Simulation summary

Y₀.₃₇Al₀.₃₆Hf₀.₂₇O₁.₂₉N₀.₂₃ glass was studied in r²SCAN with HSE06's shift (remark: a learned potential made the glass), where its theoretical Tauc gap energy E_T equals 4.53 eV and its real part of the refractive index at 633 nm equals 2.015.
Within DFT (r2SCAN), SiO₂–Y₂O₃–B₂O₃ glass (66.7 mol% SiO₂, 21.3 mol% Y₂O₃, 12 mol% B₂O₃) (remark: a learned potential made the glass) is found to have a static k value of 8.09.